Simulation summary

Sr3CaSi8 in R32, no. 155 / r2SCAN meta-GGA / net magnetic moment μ: 0.00 μB per atom
CdZnS2 in Pmc21 / r2SCANh / net magnetic moment μ: 0.00 μB per atom